Computed values

Q: What does r2SCAN-L give for Zr5V2C2N5 [P1]?
A: The electronic density of states near the Fermi level (within about 0.4 eV) is 0.394 states/eV per atom.